First-principles data

La6Al7 [R-3m], Gd_La (16-fold site), on 1 of 12 sublattice sites
functional: DFT (PBEsol)
mean density of states in a window of roughly ±0.4 eV centred on E_F: 0.757 states/eV per atom
near-E_F spin polarization: -3.89 %
total magnetization of the cell: 7.087 μ_B
maximum local spin moment: 7.006 μ_B

β-MoGe2 [I4/mmm], La substituting for Mo, 1 in 9
functional: DFT-LDA
mean density of states in a window of roughly ±0.4 eV centred on E_F: 0.352 states/eV per atom

Zr8Al2C3N3 [P-3m1], P_C (site 1 of 2), on 1 of 9 sublattice sites
functional: r2SCAN+SOC
mean density of states in a window of roughly ±0.4 eV centred on E_F: 0.292 states/eV per atom

TaMoSe4, neutral Se vacancy (next to 1 Mo and 2 Ta) in a sheet, 36-atom cell
functional: DFT (PBEsol)
mean density of states in a window of roughly ±0.4 eV centred on E_F: 0.481 states/eV per atom

Hf3AlC [Cmcm]
functional: HSE12s
mean density of states in a window of roughly ±0.4 eV centred on E_F: 0.424 states/eV per atom

Pt2Al3 [P-3m1]
functional: rSCAN
mean density of states in a window of roughly ±0.4 eV centred on E_F: 0.182 states/eV per atom

Sr3CaAl8 [Cm], La_Sr (next to 12 Al, 1 Ca and 3 Sr), on 1 of 9 sublattice sites
functional: r2SCAN meta-GGA
mean density of states in a window of roughly ±0.4 eV centred on E_F: 0.467 states/eV per atom

Pt2CuAl [I4/mmm], neutral Cu vacancy, 32-atom cell
functional: r2SCAN-L
mean density of states in a window of roughly ±0.4 eV centred on E_F: 0.271 states/eV per atom

HfFePtAl [F-43m]
functional: DFT (PBEsol)
mean density of states in a window of roughly ±0.4 eV centred on E_F: 0.497 states/eV per atom
near-E_F spin polarization: 43.28 %
maximum local spin moment: 1.088 μ_B

ScHfPd4Ga2 [P-6m2], O_i^0, 32 atoms/cell
functional: HSE06 hybrid DFT
mean density of states in a window of roughly ±0.4 eV centred on E_F: 0.408 states/eV per atom

Hf5N4 [R-3m]
functional: vdW-DF3-opt2
mean density of states in a window of roughly ±0.4 eV centred on E_F: 0.423 states/eV per atom

A15 Nb3Ge, Li_Ge, on 1 of 8 sublattice sites
functional: AM05
mean density of states in a window of roughly ±0.4 eV centred on E_F: 1.136 states/eV per atom

Cr4AuGeC2 [P-6m2]
functional: HSE06 hybrid DFT
remark: doubtful: a missing or small moment may come from starting with too little spin, or none
mean density of states in a window of roughly ±0.4 eV centred on E_F: 0.556 states/eV per atom

Ca3Mg4Sc [P4/mmm], Eu_Ca (next to 5 Ca, 8 Mg and 1 Sc), on 1 of 12 sublattice sites
functional: r2SCAN meta-GGA
mean density of states in a window of roughly ±0.4 eV centred on E_F: 0.911 states/eV per atom
near-E_F spin polarization: 12.06 %
total magnetization of the cell: 6.848 μ_B
maximum local spin moment: 6.615 μ_B

YRuGa [P-6m2], V_Ru^0, 36 atoms/cell
functional: HISS
mean density of states in a window of roughly ±0.4 eV centred on E_F: 0.509 states/eV per atom

V4Rh4Co [I4/mmm]
functional: DFT (PBEsol)
mean density of states in a window of roughly ±0.4 eV centred on E_F: 1.067 states/eV per atom